DFT results

With the study of adsorption in HSE06 (starting from r2SCAN's structures), we obtain for the (111) Ni14 Si1 Zn1 surface in I4/mmm, no. 139 an E<sub>ads</sub>(H) from HSE06 of -0.77 eV, an E<sub>ads</sub>(S) from HSE06 of -1.705 eV and a HSE06 adsorption energy difference ΔE_H* − ΔE_S* of 0.93 eV. Calculations on the (0001) C1 Nb1 Ti1 surface in P3m1, no. 156 with the study of adsorption in HSE06 (starting from r2SCAN's structures) yield an E<sub>ads</sub>(H) from HSE06 of -1.434 eV. With the study of adsorption in HSE06 (starting from r2SCAN's structures), we obtain for the (100) Bi1 Ni1 Se1 surface in P2<sub>1</sub>3, no. 198 an E<sub>ads</sub>(H) from HSE06 of 0.12 eV, an E<sub>ads</sub>(S) from HSE06 of 0.17 eV and a HSE06 adsorption energy difference ΔE_H* − ΔE_S* of -0.05 eV. With the study of adsorption in HSE06 (starting from r2SCAN's structures), we obtain for the (11-22) surface of Zr2O in P312 an E<sub>ads</sub>(H) from HSE06 of -1.39 eV. With the study of adsorption in HSE06 (starting from r2SCAN's structures), we obtain for the (101) Ir1 Si1 Zr1 surface in Pnma, no. 62 an E<sub>ads</sub>(H) from HSE06 of -1.039 eV. Calculations on the (0001) surface of Zr3Al3C5 in P63/mmc with the study of adsorption in HSE06 (starting from r2SCAN's structures) (remark: on one of two sides that nearly tie) yield an E<sub>ads</sub>(H) from HSE06 of -1.05 eV. With the study of adsorption in HSE06 (starting from r2SCAN's structures), we obtain for the (001) surface of HfNbSn in I4/mmm an E<sub>ads</sub>(H) from HSE06 of 0.142 eV. Calculations on the (001) Ge1 Sr4 Zn3 surface in Pmm2, no. 25 with the study of adsorption in HSE06 (starting from r2SCAN's structures) yield an E<sub>ads</sub>(H) from HSE06 of -0.57 eV, an E<sub>ads</sub>(N) from HSE06 of -0.70 eV and a HSE06 adsorption energy difference ΔE_H* − ΔE_N* of 0.14 eV. With the study of adsorption in HSE06 (starting from r2SCAN's structures), we obtain for the (11-20) surface of DyMo6Se8 in R-3 an E<sub>ads</sub>(H) from HSE06 of 0.01 eV. With the study of adsorption in HSE06 (starting from r2SCAN's structures), we obtain for the (110) surface of Ta2TcOs in Fm-3m an E<sub>ads</sub>(H) from HSE06 of -1.135 eV. Calculations on the (110) chalcopyrite-type zinc silicon diphosphide surface with the study of adsorption in HSE06 (starting from r2SCAN+rVV10's structures) yield an E<sub>ads</sub>(H) from HSE06 of -0.07 eV. With the study of adsorption in HSE06 (starting from r2SCAN's structures), we obtain for the (010) wurtz-stannite Cu<sub>2</sub>MgSiS<sub>4</sub> surface an E<sub>ads</sub>(H) from HSE06 of 1.54 eV. Calculations on the (10-10) κ-Zr<sub>9</sub>Re<sub>4</sub>B surface with the study of adsorption in HSE06 (starting from r2SCAN's structures) (remark: on one of two sides that nearly tie) yield an E<sub>ads</sub>(H) from HSE06 of -1.397 eV. Calculations on the (010) Cu2 Ge1 Hg1 Se3 Te1 surface in Cm, no. 8 with the study of adsorption in HSE06 (starting from r2SCAN's structures) (remark: at this coverage) yield an E<sub>ads</sub>(H) from HSE06 of 0.71 eV. With the study of adsorption in HSE06 (starting from r2SCAN's structures), we obtain for the (010) surface of ThCu3 in Cmcm an E<sub>ads</sub>(H) from HSE06 of -0.84 eV. With the study of adsorption in HSE06 (starting from r2SCAN's structures), we obtain for the (10-12) Cd1 Mg2 O3 surface in P-3m1, no. 164 (remark: at this coverage) an E<sub>ads</sub>(H) from HSE06 of 0.36 eV.